First-principles data

With r²SCAN+U, we obtain for La3Ti2O7 (Fmmm) a shear modulus G of 44.7 GPa, a Young's modulus (Y) of 123 GPa, a Poisson ratio of 0.38, a ρ of 6.47 g/cm3, a B of 167 GPa and a universal anisotropy factor A_U of 4.1.

With r2SCAN, we obtain for HfO2 (Pbcn) a Hf–O nearest-neighbor distance of 2.03 angstrom.

Calculations on BaGa2SnSe6 (C2/c) with r²SCAN+rVV10 yield a centre of gravity of the occupied Sn 5s states with respect to the top of the valence band of -7.78 eV, a Sn 5p orbital occupancy per atom of 2.0, a Se 4p orbital occupancy per atom of 4.6 and a centre of gravity of the occupied Se 4p states with respect to the top of the valence band of -2.01 eV.

Calculations on Na2BaCuV2O8 (C2/c) with r²SCAN+U yield a formation energy of -2.37 eV per atom.

Calculations on CaMg3Br8 (R-3m) with r²SCAN+rVV10 yield a V_zz at the Ca nucleus of 0.73 ×10²¹ V/m², a calcium electric field gradient (EFG) asymmetry parameter of 0.00, a Ca quadrupolar coupling magnitude of 0.716 MHz, a position of the highest-frequency peak in the calcium NQR spectrum of 0.154 MHz, a V_zz at the Mg nucleus of 0.28 ×10²¹ V/m² and a magnesium electric field gradient (EFG) asymmetry parameter of 0.82.

Calculations on Ca2PdAlO6 (P21/c) with r2SCAN yield a N(E_F) of 0.54 per eV per atom.

Calculations on Cs2RbI3 (P-3m1) with r²SCAN+rVV10 yield a valence-band separation E_v1 − E_v2 of 0.00 eV.

With r2SCAN, we obtain for Zr3CoNiIrAl3 (P-6) a Ni–Al nearest-neighbor distance of 2.44 angstrom, a Zr–Co nearest-neighbor distance of 2.69 angstrom and an Ir–Al nearest-neighbor distance of 2.70 angstrom.

Calculations on La2Ni4AlP3 (P-4m2) with r2SCAN yield a N(E_F) of 0.46 per eV per atom.

With r2SCAN, we obtain for AgAu3Ga (P21/m) a D(E_F) with spin-orbit interaction of 0.32 per eV per atom.

Calculations on SrIrPtGe2 (P4/nmm) with r2SCAN yield an absorption cross section per unit volume of a small sphere in water from 400 to 700 nm of 23 μm²/μm³ and an absorption cross section per unit volume of a small sphere in water from 700 to 1350 nm of 5.2 μm²/μm³.

With r2SCAN, we obtain for TiCoRuSn (F-43m) a formation energy of -0.44 eV per atom.

With r2SCAN, we obtain for Hf2As (Pnma) a real part of the dielectric function at 633 nm of 3.7 and an optical dielectric constant (imaginary part, 633 nm) of 21.

Calculations on Y3HfZn4 (P4/mmm) with r2SCAN yield a formation energy of -0.32 eV per atom.

Calculations on CBr3F (Pnma) with r²SCAN+rVV10 yield an average C Bader charge of 0.66 e, an average Br Bader charge of 0.00 e and an average F Bader charge of -0.68 e.

With r2SCAN, we obtain for Hf5Ti (P-62m) a real part of the dielectric function at 633 nm of 2.1 and an optical dielectric constant (imaginary part, 633 nm) of 27.

Calculations on K2Ca2(SO4)3 (P212121) with r2SCAN yield a mean Bader atomic volume of potassium of 19.9 Å3, a mean Bader atomic volume of calcium of 12.1 Å3, a mean Bader atomic volume of sulfur of 3.5 Å3 and a mean Bader atomic volume of oxygen of 16.5 Å3.

With r2SCAN, we obtain for YHfRh (C2/m) a product of resistivity and electron mean free path along the least favourable axis of 36.0 ×10⁻¹⁶ Ω m² and a transport spin polarization of 5 %.

With r2SCAN, we obtain for ScW2Mo8 (C2/m) a Sc 3d projected DOS at the Fermi level (states/eV per Sc atom) of 0.35, a W 5d projected DOS at the Fermi level (states/eV per W atom) of 0.34 and a Mo 4d projected DOS at the Fermi level (states/eV per Mo atom) of 0.44.

Calculations on BaAu2GeSeS3 (P1) with r²SCAN+rVV10 yield a Ge quadrupolar coupling magnitude of 3.14 MHz, a position of the highest-frequency peak in the germanium NQR spectrum of 0.481 MHz, a V_zz at the Se nucleus of -29.1 ×10²¹ V/m² and a selenium electric field gradient (EFG) asymmetry parameter of 0.83.

Calculations on IrPTe (Pca21) with r²SCAN + SOC yield a spin splitting of the valence band of 130 meV, an energy separation of the spin-split conduction bands of 7 meV and a SOC-induced spin-splitting parameter α (conduction band) of 0.18 eV Å.

Calculations on EuGeSbO6 (P312) with r2SCAN yield a local magnetic moment on Eu of 5.97 μ_B.

Calculations on PaNS (P4/nmm) with HSE06 yield a calculated minimum direct band gap of 0.65 eV, a bandgap calculated with spin–orbit coupling (SOC) of 0.48 eV and a calculated direct gap E_g,dir with spin-orbit coupling included of 0.48 eV.

With r²SCAN+U, we obtain for Rb4CuPu3O12 (P1) a formation energy of -2.28 eV per atom.

Calculations on BaNbTeO6 (P-31c) with r2SCAN yield an O quadrupolar coupling magnitude of 4.83 MHz and a position of the highest-frequency peak in the oxygen NQR spectrum of 1.44 MHz.

With r²SCAN+rVV10, we obtain for La6SiP2S3 (C2/m) a CIELAB lightness L* of 56, a CIELAB red-green coordinate a* of -2, a CIE 1976 b* coordinate of -8 and a chroma (C*_ab) of 8.

With r2SCAN, we obtain for V5Ga2C3 (R-3m) a V 3d orbital occupancy per atom of 3.9, a centroid of the occupied V 3d PDOS (E_F = 0) of -2.94 eV, a Ga 4s orbital occupancy per atom of 1.2, a centroid of the occupied Ga 4s PDOS (E_F = 0) of -6.68 eV, a Ga 4p orbital occupancy per atom of 2.3 and a centroid of the occupied Ga 4p PDOS (E_F = 0) of -3.58 eV.

Calculations on C10H10F2S2 (P-1) with r²SCAN+rVV10 yield an effective mass of holes in the a direction of 4.0 m_e.

Calculations on LuWO4 (P2/c) with r²SCAN+U yield a largest magnetic moment from the spin density integrated over an atomic sphere of 0.40 μ_B.

Calculations on Y4Cu5Zn3 (Pm) with r2SCAN yield a plasma frequency of 3.29 eV, a root mean square (RMS) electron velocity on the Fermi surface of 3.43 ×10⁵ m/s, an electrical resistivity times electron MFP of 17.2 ×10⁻¹⁶ Ω m², a minimum plasma frequency of 2.57 eV, an ω_p,max of 3.92 eV and a ρλ along the most favorable axis of 13.1 ×10⁻¹⁶ Ω m².

Calculations on (NH4)2CuCl4·2H2O (P42/mnm) with r²SCAN+rVV10 yield an elastic stiffness C11 of 36.0 GPa, an elastic stiffness C12 of 20.1 GPa, an elastic stiffness C13 of 18.9 GPa, an elastic stiffness C33 of 52.1 GPa, an elastic stiffness C44 of 12.8 GPa and an elastic stiffness C66 of 15.2 GPa.

With r2SCAN, we obtain for Cr2C (P-31m) an absorption cross section per unit volume of a small sphere in water from 400 to 700 nm of 11 μm²/μm³ and an absorption cross section per unit volume of a small sphere in water from 700 to 1350 nm of 3.1 μm²/μm³.